{"formula": "non-crystalline In-Zn oxide of metal composition In:Zn = 1:3", "case": "12 O atoms (those within 4 Å of the defect) at interstitial H (charge -1; as H on metal; nearest metals Zn at 1.7 Å, Zn at 1.7 Å, In at 2.6 Å, Zn at 2.8 Å and Zn at 3.0 Å)", "xc": "r2SCAN", "remark": "not checked against measurements; a learned potential made the glass; usually not the lowest form at this charge; includes a lasting rearrangement of the glass; without the cell's charged background, about 0.2 eV higher per unit of positive charge", "average defect-induced change in the initial-state O 1s binding energy of the same atoms [eV]": -0.06}
{"formula": "neutral Be atom interacting with a neutral Re atom in vacuum", "case": "lowest state identified, atoms colliding head-on, vs. initial relative kinetic energy", "xc": "scalar-relativistic ωB97M-V", "remark": "not checked against measurements; lacks spin-orbit coupling, which matters here", "classical turning point at 1 eV [Å]": 1.770, "classical turning point at 3 eV [Å]": 1.554, "classical turning point at 10 eV [Å]": 1.293, "classical turning point at 30 eV [Å]": 1.045, "classical turning point at 100 eV [Å]": 0.793}
{"formula": "bare WC(0001), ending in W", "case": "reaction SiMe3(NMe2) → SiC4H12N* + CH3* (SiMe3(NMe2) = (dimethylamino)trimethylsilane), 0.88 nm² surface unit cell", "xc": "r2SCAN+rVV10", "remark": "not checked against measurements", "annealed-surface reaction energy, separated reactants to adsorbed products [eV]": -3.19}
{"formula": "gas-phase dissociation Cu(allyl)2⁺ → Cu(allyl) + allyl⁺", "xc": "ωB97M-V//ωB97X-D3(BJ)", "remark": "not checked against measurements", "fragmentation energy at 0 K [eV]": 3.57}
{"formula": "Hf-O bond breaking by F⁻(aq) in HfO₂ modeled as a Hf(OH)₃-OHf(OH)₃ cluster", "case": "no further explicit waters, etchant at 1 mol/L, a path on which the metal first binds the new group", "xc": "r2SCAN-D4/SMD//B3LYP-D4", "remark": "this method missed its lab check; includes the metal's uptake of water; the metal may hold too few waters; with so few waters the separated reactants lie too high, so the etchant seems too reactive; forms with a further bridge, which can be much lower, were left out", "Gibbs free energy of association of the separated reactants into the reactant complex at 25 °C [kJ mol⁻¹]": -54.2, "Gibbs free energy of the first transition state (Hf-F bond formation) relative to the separated reactants at 25 °C [kJ mol⁻¹]": -42.0, "free energy of intermediate 1 (bond not yet cleaved, new ligand other than water bound to the metal) at 25 °C with respect to the separated reactants [kJ mol⁻¹]": -114.6, "free energy of the hydrogen-transfer transition state TS2 with respect to the isolated reactants at 25 °C [kJ mol⁻¹]": -16.9, "Gibbs free energy of the second intermediate (bond intact, new non-water ligand on the metal) relative to the separated reactants at 25 °C [kJ mol⁻¹]": -64.6, "Gibbs free energy of TS3 (Hf-O bond cleavage) relative to the separated reactants at 25 °C [kJ mol⁻¹]": -16.2}
{"formula": "the reaction HI* → H* + I* on Si-terminated hexagonal MoSi2(10-11)", "xc": "RPBE//rev-vdW-DF2", "remark": "not checked against measurements; the surface itself rearranges", "ΔrE for separately adsorbed species [eV]": -1.40}
{"formula": "W (110), bare", "case": "Si2Cl6 adsorbed, 1.13 nm² surface unit cell", "xc": "transition-state theory on optB88-vdW//r2SCAN+rVV10", "remark": "not checked against measurements; a lower, reacted state exists", "activation energy of non-dissociative desorption at 250 °C (Arrhenius) [eV]": 0.58, "log10 of the rate coefficient for molecular desorption in s⁻¹ at 150 °C": 10.1, "log10 of the rate coefficient for molecular desorption in s⁻¹ at 250 °C": 11.4, "log10 of the rate coefficient for molecular desorption in s⁻¹ at 350 °C": 12.3, "log10 of the rate coefficient for molecular desorption in s⁻¹ at 450 °C": 12.9}
{"formula": "otherwise clean Si(001)-2×1, with its top layer of Ge", "case": "reaction CH(CH3)2* → H* + C3H6(g) (β-hydride elimination; the group's β H atom goes to a surface Ge atom that is two bonds from its site) at the two atoms of one dimer (Ge-CH(CH3)2 and Ge-H), 2.36 nm² surface cell", "xc": "r2SCAN+rVV10", "remark": "its k-points omit Γ, so the gap may be too wide", "position of the slab's highest filled level on the vacuum scale prior to the reaction step [eV]": -5.18, "slab LUMO energy relative to vacuum before the reaction step [eV]": -4.28}
{"formula": "bimolecular oxidative-addition reaction between Rh(CH₂CHCH₂)(CO)₂(g) and SiH₂Cl₂(g) producing Rh(CH₂CHCH₂)(SiH₂Cl)Cl(CO)₂(g)", "xc": "ωB97M-V//ωB97X-D3(BJ)", "transmission coefficient κ (Eckart tunneling, highest TS, 100 °C)": 1, "transmission coefficient κ (Eckart tunneling, highest TS, 200 °C)": 1, "transmission coefficient κ (Eckart tunneling, highest TS, 300 °C)": 1, "transmission coefficient κ (Eckart tunneling, highest TS, 400 °C)": 1}
{"formula": "NiAl", "sg": "Pm3̄m", "case": "freestanding (110) thin film (t = 2.23 nm), 11-atomic-layer-thick film", "xc": "PBEsol on rescaled r2SCAN geometries", "remark": "this method missed its lab check on elements' work functions", "work function [eV]": 4.83}
{"formula": "a-InGaZnO (In:Ga:Zn = 1:1:2)", "case": "O atom (bonded to 1 In, 1 Ga and 1 Zn; 2.58 Å from the defect) at an O vacancy holding one H (charge -1; as H on metal; the missing O was bonded to 1 Ga and 2 Zn; nearest metals Zn at 1.6 Å, Zn at 1.9 Å, Ga at 2.0 Å, Zn at 2.9 Å and Ga at 3.3 Å)", "xc": "r2SCAN", "remark": "not checked against measurements; a learned potential made the glass; it may ionize in a larger cell; metals trap two of the electrons, and in HSE06 such forms are almost never as stable as charge +1; without the cell's charged background, about 0.2 eV higher per unit of positive charge; with the core hole its sign may differ", "initial-state contribution to the O 1s binding energy shift from the average over O atoms in the defect-free film [eV]": -0.40, "initial-state chemical shift of the O 1s XPS binding energy from the same atom's defect-free value [eV]": 0.08}
{"formula": "amorphous carbon hydrogenated to 36 at.% H (model composition C₉₆H₅₄)", "case": "one Xe atom", "xc": "r2SCAN on r2SCAN+rVV10 geometries", "remark": "not checked against measurements; the glass is a bond-switching model", "solution energy at the most stable site (relative to the free gas, negative if bound, median of 5 cells) [eV]": 0.21}